{"formula": "zirconium zinc antimonide (Zr5ZnSb3)", "sg": "P6_3/mcm, hexagonal", "case": "121Sb Mössbauer effect", "xc": "r²SCAN", "isomer shift against InSb (Sb) [mm/s]": 1.99, "quadrupole coupling (Sb) [mm/s]": 2.49, "field gradient Vzz (Sb) [×10²¹ V/m²]": -5.68, "field gradient's asymmetry (Sb)": 0.80}
{"formula": "strontium bismuth antimonide (Sr10Bi3Sb3)", "sg": "P-62m, hexagonal", "case": "121Sb Mössbauer effect", "xc": "r2SCAN+rVV10", "isomer shift against InSb (Sb) [mm/s]": 1.28, "quadrupole coupling (Sb) [mm/s]": -2.07, "field gradient Vzz (Sb) [×10²¹ V/m²]": 4.72, "field gradient's asymmetry (Sb)": 0.92}
{"formula": "Sb", "sg": "I4_1/amd, tetragonal", "case": "121Sb Mössbauer effect", "xc": "r2SCAN+rVV10", "isomer shift against InSb (Sb) [mm/s]": -3.48, "quadrupole coupling (Sb) [mm/s]": -0.53, "field gradient Vzz (Sb) [×10²¹ V/m²]": 1.21, "field gradient's asymmetry (Sb)": 0.00}
{"formula": "Mg1 Sb2 Te4", "sg": "C2/m, monoclinic", "case": "121Sb Mössbauer effect", "xc": "r2SCAN+rVV10", "isomer shift against InSb (Sb) [mm/s]": -6.81, "quadrupole coupling (Sb) [mm/s]": -1.34, "field gradient Vzz (Sb) [×10²¹ V/m²]": 3.07, "field gradient's asymmetry (Sb)": 0.60}